Computed values

## Co2CuAl3 (C2/m), -3.6% biaxial strain in the (001) plane, other dimensions held
EAM (force field) results
remark: doubtful: it relaxed to a cell whose proportions differ from the given one's by over 8%
strain energy: 22.11 meV atom⁻¹
avg. in-plane stress (+ = tension): -7.477 GPa

## ordered Ta0.5Nb1.5AsBi (Pmm2), +4.5% uniaxial strain along [001]
MACE-MPA-0 (machine-learned potential) results
cell volume per atom: 20.6 Å3/atom

## Sb2Se3, sheet, +2% biaxial strain in its plane
GGA-PBEsol results
⟨dNN⟩: 2.688 Å
distance between the outermost atomic planes: 5.807 Å
minimum first-shell distance around Sb: 2.602 Å
longest Sb–X distance (X = first-shell neighbor): 3.034 Å

## ordered Ta0.5Nb0.5MoNi6 (Pmm2), -2.25% biaxial strain in the (001) plane
LDA results
density of states within about 0.4 eV of the Fermi energy: 0.645 states/eV per atom
strain energy: 17.20 meV atom⁻¹
avg. in-plane stress (+ = tension): -10.91 GPa